Simulation summary

1. Si₃Sn in P3m1, No. 156, Ge-on-Si substitution (GeSi) (site 3 of 9), site fraction 1/27: r2SCAN unit-cell parameter a 4.031 Å, lattice constant c 20.10 Å, average of the 4 shortest interatomic distances from the doping site 2.521 Å, change in average atomic volume 0.282 %
2. MgAg2I4 in I-42m: PBEsol+D3(BJ) θ_D^el 100.1 K
3. LuVO₄ (lutetium vanadate) in C2/c, No. 15, Bi-on-vanadium substitution (Bi_V), site fraction 1/4: vdW-DF-cx (remark: doubtful: it includes the strain energy of another functional's geometry) substitutional energy 7.45 eV
4. ScInO3 in R-3, Cl substituting for O, 8.33% Cl: r2SCAN unit-cell parameter a 5.551 Å, lattice constant c 15.71 Å, average of the 4 shortest interatomic distances from the doping site 2.735 Å, change in average atomic volume 7.048 %
5. CaO₅V₂ in P2₁/m, No. 11, Ba-on-Ca substitution (Ba_Ca), site fraction 1/4: LC-ωPBE (remark: doubtful) theoretical max. energy gap near E_F 9.263 eV
6. ZrTa2 in P63/mmc, W substituting for Ta (6-fold site), 1 in 24: r2SCAN+D3(BJ) (remark: doubtful: it includes the strain energy of another functional's geometry) substitutional energy -0.34 eV
7. NaBTiO4 in No. 82, substitutional Zn on the B site, 1 in 5: PBEsol total magnetic moment per cell 1 Bohr magnetons, largest single-site spin moment (m_max) 0.050 Bohr magnetons
8. AlO₄W in Cmmm, No. 65, Lu-on-W substitution (LuW), site fraction 1/4: SCAN (remark: doubtful: the average over energy may be far from the value at the Fermi level itself, and can even change the other way) density of electronic states g(E) within roughly 0.4 eV on either side of the Fermi level 0.123 states/eV per atom